DFT results

| Compound | Symmetry | Case | Method | Remark | Result |
|---|---|---|---|---|---|
| Au2Ag3 | P2/m | - | r2SCAN | doubtful: the k-mesh, or the interpolation on it, may be too coarse | average DOS within approximately ±0.2 eV of the Fermi level 0.235 states/eV per atom |
| Ta2NbRu3 | P4/mmm | - | SCAN | - | average DOS within approximately ±0.2 eV of the Fermi level 0.620 states/eV per atom |
| In4P | P-3m1 | - | LDA | - | average DOS within approximately ±0.2 eV of the Fermi level 0.288 states/eV per atom |
| MnRhCoGe | F-43m | +2% uniaxial deformation along [111] | AM05 | - | average DOS within approximately ±0.2 eV of the Fermi level 0.308 states/eV per atom; Fermi velocity averaged over the Fermi surface 5.394 10⁵ m/s; spin polarisation of the electronic states near the Fermi level 73.58 %; highest spin moment of any atom 3.261 μ_B |